1. rutile TiO₂ [P4₂/mnm, no. 136], uniaxial strain ε = -1% along [100]: MS2 theoretical bandgap 2.3 eV [measured: unstrained TiO2 (rutile, P42/mnm): band gap = 3.0 eV (bulk)]